When the gas-phase dissociative ionization e⁻ + TeH(NHMe) → TeH + NHMe⁺ (rearranged) + 2 e⁻ is calculated with r2SCAN-D4//ωB97X-D3(BJ) (remark: not checked against measurements), the thermochemical onset at 0 K is 7.88 eV.
We ran rev-vdW-DF2 on RhCl(PF3)2 adsorbed on the Rh(111) surface precovered with 6.4 × 10^14 Cl atoms/cm² (1.57 nm² cell) (remark: this method missed its lab check on clean surfaces; it may split as it lands) and found that its ΔΔE_ads vs. clean surface (positive = weaker binding) is 1.41 eV.
We ran r2SCAN+rVV10//rev-vdW-DF2 on the reaction Al(N(CH3)2)2(Cp)* → Al(N(CH3)2)(Cp)* + N(CH3)2* on Al-terminated RuAl(100) (remark: this method puts whole depositions too far uphill) and found that its ΔE_rxn (species adsorbed separately) is 0.62 eV.
When the dissociation of adsorbed CH2N into adsorbed HCN and H on Ru(0001) is calculated with harmonic transition-state theory on r2SCAN+rVV10//rev-vdW-DF2 (remark: the same calculation in rev-vdW-DF2 missed its lab check on barriers), the 200 °C forward rate constant, log10(k/s⁻¹) is 4.3, the 300 °C forward rate constant, log10(k/s⁻¹) is 5.9, the 400 °C forward rate constant, log10(k/s⁻¹) is 7.0 and the log10 k_b (s⁻¹ per site, unit coverages) at 300 °C is 4.8.
When the gas-phase dissociative electron attachment e⁻ + SiMe(NH2)2 → Si(NH2)2 + CH3⁻ is calculated with r2SCAN-D4//ωB97X-D3(BJ) (remark: not checked against measurements), the thermochemical onset at 0 K is 1.84 eV.
We ran DD-r2SCAN on interstitial F next to interstitial H in alpha-quartz SiO2 (space group P3221) (net spin 1 μB at charge +1 and 0 μB at charge 0, in a metastable form at charge 0) and found that its configuration-coordinate difference ΔQ between the q = +1 and q = 0 equilibrium geometries is 2.25 amu^½ Å and its maximum displacement of any atom between the q = +1 and q = 0 geometries is 0.19 angstrom.
We ran r2SCAN on the recoil ejection of Cl from the surface of Si(100)-(2×1):H surface (initially one H per dimer atom) with HCl added at a coverage of 3.4 nm⁻² (kick along the outward normal to the Cl atom, which has 1 Cl-Si bond to the surface and is outermost, 1.18 nm² cell at 0 K) and found that its Cl–Si internuclear separation for the bond holding it to the surface before the recoil is applied is 2.05 angstrom and its pre-recoil Bader charge Q_B of the Cl that receives the kick is -0.73 e.
We ran ωB97M-V/SMD//B3LYP-D4 on SiGe cluster model Si(GeH3)2(OH)-H undergoing Si-H oxidation by aqueous HO2⁻ (3 further explicit waters, etchant at 1 mol/L, multistep oxidation) (remark: this method missed its lab check) and found that its relative Gibbs energy of the pre-reactive complex (25 °C, separated reactants as zero) is -14.4 kJ/mol, its G_rel of the 1st TS (forming Si–O bond, 25 °C, zero at separated reactants) is 18.9 kJ/mol, its G_rel of the intermediate (adduct, 25 °C, separated reactants as reference) is -4.7 kJ/mol and its Gibbs free energy of the product complex relative to the separated reactants at 25 °C is -439.7 kJ/mol.
We ran transition-state theory on optB88-vdW//r2SCAN+rVV10 on the reaction Mo(MeCp)(CO)2(NO) → Mo(MeCp)(CO)2* + NO* (Mo(MeCp)(CO)2(NO) = dicarbonyl(methylcyclopentadienyl)(nitrosyl)molybdenum) on bare cobalt(0001) (0.84 nm² cell, gas at 10 Pa) (remark: r2SCAN+rVV10 missed its lab check on sticking probabilities; a higher saddle may lie on the way; other bonds change too; the product can fall back, so it assumes a further step that takes 1 s; with estimated vibrations) and found that its log10 of the net rate per site in s⁻¹ at 150 °C, for this reaction in the absence of competing ones is 3.1, its log10 of the net rate per site in s⁻¹ at 250 °C, for this reaction in the absence of competing ones is 2.7, its log10 of the net rate per site in s⁻¹ at 350 °C, for this reaction in the absence of competing ones is 2.4 and its log10 of the net rate per site in s⁻¹ at 450 °C, for this reaction in the absence of competing ones is 2.2.
When gaseous SnCl2Br (name: bromodichlorotin) is calculated with binary-encounter-Bethe (BEB) theory on Hartree-Fock orbitals with an ωB97M-V threshold (remark: not checked against measurements), the Maxwell-averaged electron ionisation rate coefficient ⟨σv⟩ at T_e = 2 eV is 3e-16 m³/s, the Maxwell-averaged electron ionisation rate coefficient ⟨σv⟩ at T_e = 3 eV is 2.7e-15 m³/s, the Maxwell-averaged electron ionisation rate coefficient ⟨σv⟩ at T_e = 5 eV is 1.9e-14 m³/s and the Maxwell-averaged electron ionisation rate coefficient ⟨σv⟩ at T_e = 10 eV is 9.9e-14 m³/s.
We ran r2SCAN on a Ga atom (bonded to 4 O at 1.81 to 1.99 Å) in low-density amorphous structure of InGaZnO4 at 4.75 grams per cubic centimetre (defect-free, quenched sample 2) (remark: such values missed their lab check; a learned potential made the glass) and found that its ⁷¹Ga NMR quadrupolar coupling parameter C_Q is 26.8 MHz and its EFG asymmetry parameter η is 0.42.
When a ferroelectric Pca2_1 Hf0.5Zr0.5O2(111) film sandwiched between Ru(0001) electrodes under short-circuit conditions (6 cation planes thick, ordered alloy, hcp Ru strained to fit the film, abrupt single-domain model, polarization counted from cubic fluorite, with 1/2 O removed for each outermost cation at its top interface, polarized away from the top interface) is calculated with r2SCAN+rVV10 (remark: not checked against measurements), the ratio of the out-of-plane polarization in the middle of the film to that of the bulk is 114 %.
When antipolar orthorhombic (Pbca) Hf0.5Zr0.5O2 with Ce on 6.25% of the cation sites (clamped to the polar phase's (111) plane at 0% biaxial strain, in its own lowest orientation, one quasi-random Hf15Zr15Ce2O64 cell) is calculated with r2SCAN (remark: not checked against measurements), the relative energy (polar Pca2_1 film = 0) is -8.2 meV per formula unit.
When the reaction N-H* + Hf(NMe2)4 → N-Hf(NMe2)3* + HNMe2 (Hf(NMe2)4 = tetrakis(dimethylamido)hafnium) at a full inhibitor layer of acetic acid (bound by AcOH + NH2* → C2H3O2* + NH3; 4.3 per nm²) on amorphous Si3N4 with 4.3×10¹⁴ cm⁻² NH2 and 4.3×10¹⁴ cm⁻² NH (1.16 nm² cell) is calculated with r2SCAN+rVV10 (remark: not checked against measurements; its edge-sharing tetrahedra may be unusually reactive; one patch of a glass that a learned potential made; the slab has a lower form), the apparent activation energy relative to the separated reactants is 0.44 eV, the transition-state energy relative to the adsorbed state is 1.31 eV, the ΔE_TS = E_TS(with inhibitor) − E_TS(without inhibitor), best site on each surface is 1.35 eV, the reaction energy with the products still adsorbed, referenced to the separated reactants is -0.04 eV and the ΔE_rxn (separated reactants → separated products) is -0.22 eV.
When the gas-phase dissociation MgEt2⁺ → MgEt + C2H5⁺ is calculated with ωB97M-V//ωB97X-D3(BJ) (remark: not checked against measurements), the D(0 K) is 2.80 eV.
We ran rev-vdW-DF2 on the decomposition of chemisorbed or physisorbed CH2CCH2 to surface-bound CH2CCH and H on Al/Ir-terminated IrAl(110) and found that its breaking C-H bond distance at the TS is 1.33 angstrom, its rigid-slab imaginary frequency at the first-order saddle point, given as a positive number is 376 cm⁻¹, its transition-state net Bader charge of the adsorbate is -0.70 e and its zero-point vibrational energy correction to the forward reaction barrier is -0.15 eV.
We ran PBEsol on interstitial C impurity in the Σ23 (5 -14 3)/(-5 -13 6) asymmetric boundary of bcc Mo, misorientation angle 40.5° (site ranked 2 of 82 from the most stable by a learned potential, 0.66 solute atoms per nm²) (remark: not checked against measurements) and found that its E_seg relative to the most stable site in bulk Mo (negative if bound) is -2.42 eV.
When the Σ17(410)[001] STGB in diamond-cubic C is calculated with PBEsol (remark: from thin grains and few k-points, so it can be tenths of an eV off), the highest filled level measured from the bulk valence band maximum is -0.38 eV and the lowest empty level relative to the bulk CBM is -0.79 eV.
When a Zn atom (bonded to 4 O; 3.72 Å from the defect) at an O vacancy (charge +2; the missing O was bonded to 3 In; nearest metals In at 2.2 Å, In at 2.9 Å, In at 3.0 Å, Zn at 3.1 Å and Ga at 3.6 Å) in a-InGaZnO (In:Ga:Zn = 2:1:2) is calculated with LAK on r2SCAN geometries (remark: such values missed their lab check; a learned potential made the glass), the nuclear quadrupole coupling constant C_Q of ⁶⁷Zn is -31.0 MHz.
When an isolated slab with 5 metal-atom layers built from bulk P21/c ZrO2 in the (111) orientation (with 5 H2O taken up on each face per 49 Å² cell) is calculated with r2SCAN+rVV10 (remark: not checked against measurements; some molecules are loosely bound and turn easily; sensitive to the arrangement of H; the k-mesh can miss a band edge), the E_vac − E_CBM(bulk) averaged over both faces is 1.35 eV.
We ran r2SCAN+rVV10 on single Ca atom on freestanding h-BN monolayer with a 21.8° tilt grain boundary of pentagon-heptagon (5-7) pairs containing B-B bonds (remark: this method missed its lab check) and found that its adsorption energy at the most stable site, relative to the isolated atom (positive = bound) is 0.75 eV, its transition-state energy for penetration relative to the free atom is 4.37 eV, its energy relative to bulk Ca at its deepest site is 1.49 eV, its transition-state energy of through-layer migration, bulk calcium as reference is 6.61 eV, its most favourable site energy, adatom on the perfect sheet taken as zero is -0.55 eV and its E_TS for penetration vs. adatom on the pristine sheet is 4.57 eV.
When the gas-phase dissociation GeMe3(CF3)⁺ → GeMe3 + CF3⁺ is calculated with ωB97M-V//ωB97X-D3(BJ) (remark: not checked against measurements), the D(0 K) is 3.07 eV.
We ran PBEsol on the perovskite modification of GdScO3 ((001) film at 0% biaxial strain, space group Pnma) (remark: not checked against measurements; functionals give different space groups) and found that its lowest zone-centre optical mode frequency (20-atom cell, LO–TO splitting neglected) is 80 cm⁻¹ and its maximum optical phonon frequency at Γ (20-atom cell, LO–TO splitting neglected) is 660 cm⁻¹.
We ran r2SCAN ΔSCF on r2SCAN+rVV10 geometries on a C atom (in C2H3O2; bonded to 2 O and C) of reacted acetic acid (split into C2H3O2 (on Al) and H (on N)) on bare, unpassivated (10-10) AlN (coverage 1.08 per nm²) (remark: its lab check passed, but had no case like this; other products may be lower; less sure, as electrons probably drifted into a level that the hole pulls down) and found that its C 1s BE (vs. E_vac of the adsorbate-free surface, one-point calibration to experiment) is 294.02 eV.